First-principles data

Task: estimate the LAK on r2SCAN geometries result for an O atom (bonded to 1 In, 1 Ga and 1 Zn; 2.75 Å from the defect) at an O vacancy holding one H (charge -1; as H on metal; the missing O was bonded to 1 Ga and 2 Zn; nearest metals Zn at 1.9 Å, Ga at 2.0 Å, Zn at 2.1 Å, Ga at 2.6 Å and Zn at 2.9 Å) in InGaZnO₄ in the amorphous phase (remark: such values missed their lab check; a learned potential made the glass; metals trap two of the electrons, and in HSE06 such forms are almost never as stable as charge +1; includes a lasting rearrangement of the glass).
Answer: ¹⁷O quadrupole coupling constant (C_Q) 3.19 MHz